| formula | symmetry | system | theory | remark | result |
|---|---|---|---|---|---|
| hydroxylated α-cristobalite SiO₂(101) (single silanols, 4.9 OH/nm²) | - | reaction O-As(NMe2)2* + H2O → O-As(NMe2)(OH)* + HNMe2 (co-reactant's ligand exchange; following O-H* + As(NMe2)3 → O-As(NMe2)2* + HNMe2; the grafted As is bonded to one O of the surface), 1.63 nm² cell | transition-state theory on RPBE//r2SCAN+rVV10 | r2SCAN+rVV10 missed its lab check on barriers | log10(k/s⁻¹) from the adsorbed state at 300 °C 0.9; log10(k/s⁻¹) from the adsorbed state at 400 °C 2.7 |
| pristine RuO₂(110) | - | ordered monolayer of the carboxylic acid C7H6O2 (R-COOH → RCOO* + H*, R = phenyl, H* on a surface anion) | r2SCAN+rVV10 on rev-vdW-DF2 geometries | not checked against measurements; r2SCAN+rVV10's magnetism here may be an artefact; a small difference, which magnifies errors; at one density or more, not every molecule is bonded to the surface; at one density or more, protons moved, so the layer isn't quite the equation's product; at one density or more, without spin, though the layer may be magnetic | reaction energy per additional molecule as coverage goes from 3.40 to 5.10 nm⁻² (negative if favourable) -1.3 eV |
| HBr-induced splitting of Al(OH)₂(H₂O)-OAl(OH)₂(H₂O) (Al₂O₃ model cluster) at its Al–O bond under aqueous conditions | - | 3 further explicit waters, etchant at 1 mol/L, its parts already together, direct path with no adduct | r2SCAN-D4/SMD//B3LYP-D4 | this method missed its lab check; the change with temperature is unreliable; the metal has fewer neighbors than in many solids, so may react far more easily than its film; the metal may hold too few waters; ωB97M-V's barriers on metals are below measured ones; forms with a further bridge, which can be much lower, were left out | decadic logarithm of the Eyring–Polanyi rate per bond in s⁻¹ at 80 °C with the pre-formed etchant complex at 1 mol dm⁻³ 3.6 |
| amorphous In-Zn-O with In:Zn = 1:1 | - | In atom (bonded to 4 O; to 5 O without the defect; 2.71 Å from the defect) at an O vacancy (charge +2; the missing O was bonded to 4 In; nearest metals In at 2.6 Å, In at 2.7 Å, In at 2.7 Å, In at 2.8 Å and Zn at 3.4 Å) | DFT (r2SCAN) | not checked against measurements; a learned potential made the glass; includes a lasting rearrangement of the glass; without the cell's charged background, about 0.2 eV higher per unit of positive charge; with the core hole its sign may differ | ΔEB(In 1s, initial state) with respect to the pristine-film In average 0.54 eV; initial-state chemical shift of the In 1s XPS binding energy from the same atom's defect-free value 0.06 eV |
| reaction [WO(OH)₃(H₂O)₂] + C₆H₈O₇ ⇌ [WO(C₆H₆O₇)(OH)(H₂O)] + 3 H₂O in aqueous solution | - | ligand, in any protonation state: citrate | ωB97M-V/C-PCM//B3LYP-D4 with no outer waters | not checked against measurements, and ωB97M-V/SMD's mean absolute error on binding constants is 9.3 log units | decadic logarithm of Keq at 25 °C 6.8 |
| ferroelectric Pca21-phase HfO₂ with uncompensated V_O (3.12% of O sites) | - | (111) film at 0% biaxial strain, Hf32O62 cell, uniform polarization reversal with oxygen crossing the cation planes, through Pbcm | r2SCAN+rVV10 | this method missed its lab check; real films switch at far lower fields | intrinsic coercive field from the maximum slope of the switching path, forward 16.6 MV/cm; ideal coercive field from the steepest point of the switching energy profile, backward 16.7 MV/cm |
| orthorhombic Sb₂Se₃ | - | Sb-site Ba (Ba_Sb), on the 4c site with 6 Se neighbours at a mean 2.95 Å, with the pure elements as reservoirs | hybrid DFT (HSE06) | not checked against measurements | formation energy (EF = Eg/2) -3.66 eV; favored charge state for the Fermi level at the gap center -1 e; defect formation energy of the +1 charge state for EF at the valence band edge -3.66 eV; defect formation energy of the -1 charge state for EF at the valence band edge -2.94 eV |
| isolated Co atom dissolved in bond-switching-generated amorphous SiO₂ of standard density | - | charge 0, mean over cells | DFT (r2SCAN) | not checked against measurements; the glass is a bond-switching model; an electronic state is unsure | migration barrier over 10 Å from the lowest-energy site 1.33 eV |
| the reaction CH3CH2I* → C2H5* + I* on Ru(0001) precovered with 2.0 CH2CHCHCH2 per nm² | - | 1.02 nm² cell | optB88-vdW//rev-vdW-DF2 | the same calculation in rev-vdW-DF2 missed its lab check on clean surfaces' barriers; the barrier may be too low, as DFT didn't follow the whole path; any barrier to entering the layer is left out | transition-state energy relative to the gas-phase reactant -1.08 eV |
| HfZrO4 | Pc | N on O's site next to Sr on Hf's site, polar orthorhombic phase, Hf and Zr in alternate (001) planes, charge +2, at a 3-fold site of O, C1 symmetry | HSE06 at r2SCAN's lattice | - | average N–O bond length over 2 bonds to the defect N 1.330 Å |
| aqueous cleavage of the Ge-H bond of GeH₃-H by OH⁻ with N(CH₃)₄⁺ | - | 3 further explicit waters, etchant at 1 mol/L, its parts already together, associative path | PBE0-D3(BJ)/SMD//B3LYP-D4 | this method missed its lab check; the vibrations don't confirm a saddle | ΔG of TS1 for Ge-O bond formation at 25 °C with respect to the separate reactants 103.5 kJ/mol |
| the reaction Al(acac)Cl2* → Al(acac)Cl* + Cl* on Al/Cu-terminated θ-CuAl2(101) | - | acac: acetylacetonate | optB88-vdW//rev-vdW-DF2 | the same calculation in rev-vdW-DF2 missed its lab check; no saddle, as the path falls straight to the products; the top lies below the separated reactants or products | energy barrier of the proposed pathway from the adsorbed reactant -0.01 eV; peak energy of the proposed reaction pathway with respect to the gaseous reactant -1.27 eV |